First-principles data

When Bi4 Ga1 In3 (#215) is calculated with PBE, the density of states N(E) averaged over approximately E_F ± 0.2 eV is 0.074 states/eV per atom. We ran SevenNet-0 (machine-learned potential) on Al1 Hf2 K1 O6 (#123) and found that its lowest Γ-point phonon frequency excluding acoustic modes (imaginary reported as negative) is -332.4 cm^-1.